We ran optB88-vdW//rev-vdW-DF2 on CH$_3$CH(CH$_2$)CH$_3$(ads) → CH$_3$C(CH$_2$)CH$_3$(ads) + H(ads) on Al$_3$Ta(110) (Al termination, Al precoverage 17.2 nm⁻²) (slab cell with a surface area of 1.4 nm²) (remark: the same calculation in rev-vdW-DF2 missed its lab check on clean surfaces' barriers) and found that its transition-state energy relative to the separately adsorbed products is 0.69 eV.
When an intermediate of the gas-phase reaction Ru(C2H5)Cp(CO)2 + Si(OH)3(Si(OH)3) → Ru(Si(OH)3)(C2H5)(CO)2 + Si(OH)3(cyclo[CHCHCHCHCH]) (singlet, whose only reacting bonds are the old Ru-C and the new Ru-Si; second reactant: a molecular model of an oxygen vacancy, which is an Si-Si bond; surface modeled: silica) is calculated with r2SCAN-D4//ωB97X-D3(BJ) (remark: not checked against measurements), the ΔH_298 with respect to the isolated reactants is 94.2 kJ mol⁻¹.
We ran hybrid DFT (HSE06) on Ni on Si's site near the interface of pseudomorphic Si0.75Ge0.25 on Si(001) (1.9 Å into the Si from interface 1, at a site bonded to 4 Si) (remark: one site in one model) and found that its effective U for charge state +1 is 0.17 eV, its effective U for charge state 0 is 0.55 eV and its effective U for charge state -1 is 0.37 eV.
We ran DFT (r2SCAN) on an O atom (neighbours Zn at 1.89 Å (which has 3 O), Zn at 1.96 Å (4 O), Zn at 2.00 Å (4 O), Zn at 2.04 Å (4 O); 2.74 Å from the defect) at an O vacancy (charge +2; the missing O was bonded to 1 In and 3 Zn; nearest metals Zn at 2.0 Å, Zn at 2.5 Å, In at 2.5 Å, Zn at 2.9 Å and Zn at 3.2 Å) in a-InGaZnO$_4$ at a low density of 4.75 g/cm³ (remark: not checked against measurements; a learned potential made the glass; without the cell's charged background, about 0.2 eV higher per unit of positive charge; with the core hole its sign may differ) and found that its O 1s BE shift (initial state only) vs. mean O BE of the defect-free film is 0.26 eV and its initial-state O 1s core-level binding energy shift relative to the same atom in the defect-free structure is 0.35 eV.
We ran hybrid DFT (HSE06) on a regular As–As bond with a single additional H atom, near the Al$_2$O$_3$/As-terminated In$_{0.5}$Ga$_{0.5}$As(001) interface (bottom As-terminated (001) In$_{0.5}$Ga$_{0.5}$As/Al$_2$O$_3$ interface #2, site 1.2 Å into In$_{0.5}$Ga$_{0.5}$As) (remark: one site in one model; shallow levels aren't counted; the passivant doesn't stay bonded at the defect) and found that its equilibrium defect charge state across the full band gap of In$_{0.5}$Ga$_{0.5}$As is 1 e.
We ran B2GP-PLYP-D3(BJ)//ωB97X-D3(BJ) on the gas-phase dissociative ionization e⁻ + NiF(iPr-amd) → Ni(iPr-amd)⁺ + F + 2 e⁻ (iPr-amd: N,N'-diisopropylacetamidinato) (remark: not checked against measurements) and found that its 0 K thermochemical limit for the reaction is 10.88 eV.
We ran CCSD(T)//ωB97X-D3(BJ) on the gas-phase dissociative ionization e⁻ + Rh(CO)(PMe3) → Rh(CO)⁺ + PMe3 + 2 e⁻ (remark: not checked against measurements) and found that its 0 K thermochemical limit for the reaction is 9.77 eV.
We ran DFT (r2SCAN) on an O atom (bonded to 2 Ga and 2 Zn; 3.58 Å from the defect) at interstitial H (charge +1; as a hydroxyl; nearest metals Zn at 2.4 Å, Ga at 2.4 Å, Zn at 2.6 Å, In at 2.7 Å and Ga at 2.8 Å) in amorphous In-Ga-Zn-O (In:Ga:Zn = 1:1:4) (remark: not checked against measurements; a learned potential made the glass; includes a lasting rearrangement of the glass; without the cell's charged background, about 0.2 eV higher per unit of positive charge; with the core hole its sign may differ) and found that its O 1s BE shift (initial state only) vs. mean O BE of the defect-free film is 0.11 eV and its initial-state O 1s core-level binding energy shift relative to the same atom in the defect-free structure is 0.20 eV.